According to PBEsol, scheelite-type NaO4I has a theoretical bandgap of 1.86 eV.
At the r2SCAN level, a thin film exposing the (010) face of Y3Sc2InN6 (about 7 Å thick ({110} on the underlying tetragonal axes)) shows an EA of 2.26 eV.
According to PET-OMat-S (machine-learned potential), MoRe(10-10) surface [R-3m] (4.0 Å film) has a surface energy σ of 2.80 J m⁻².
At the PBE level, the Va_Si^× defect in ZrPtSi [Pnma] (24-atom cell) shows a mean radial shift ⟨Δr⟩ of the defect's first neighbours (negative if inward) of -0.054 Å and a largest displacement of a host atom of 0.135 Å.
According to PBE, MoCr2Ge6(001) surface [C222] (20.0 Å film) (remark: doubtful) has a WF of 4.41 eV.
According to GFN1-xTB (tight binding), the Mo_Se^× defect (next to 3 Mo) in NbMoSe4 [P-6m2] (24-atom cell) (remark: doubtful: it relaxed to a cell whose proportions differ from the given one's by over 8%) has a density of states within about 0.4 eV of the Fermi energy of 0.737 states/eV per atom.
At the SevenNet-l3i5 (machine-learned potential) level, the Va_Cu^× defect in PtNiCuAl2 [P3m1] (30-atom cell, from the pure elements) shows an E_f of 0.94 eV.
At the HSE06@PBE level, KInS2(11-20) surface [R-3m] (3.9 Å film) shows an EA of 2.41 eV.
According to r²SCAN+D3(BJ)-ATM, ordered Al0.125In0.25Ga0.625As [I-4m2] has an electron effective mass of 0.05 m_e.
According to r2SCAN, a two-dimensional crystal of SnBiSbTe4 [R3m] (1 layer) (remark: doubtful) has an EA of 4.18 eV.
According to LDA, GaBP2 [R3m] has a theoretical bandgap of 0.28 eV.
According to r2SCAN, scheelite-type AgReO4(001) surface (11.3 Å film) has an E_vac − E_VBM of 7.32 eV.